First-principles data

initially bare monoclinic HfO2(-111), then modified (O replaced by 2 F: 5.3 per nm²), recoil ejection of HfF from the surface, kick along the outward normal to the group HfF as a whole, which has 3 Hf-O and 4 Hf-F bonds to the surface and whose Hf lies 1.86 Å below the highest atom, 1.31 nm² cell at 0 K, one trajectory after a recoil of 20.54 eV
functional: r2SCAN molecular dynamics
remark: may be off, as the trajectory didn't conserve energy well
rise of the HfF (at 113.55 fs): 3.51 Å
rise of the HfF (at 142.77 fs): 4.04 Å
rise of the HfF (at 171.8 fs): 4.54 Å
rise of the HfF (at 198.38 fs): 5.01 Å
rise of the HfF (at 234.59 fs): 5.54 Å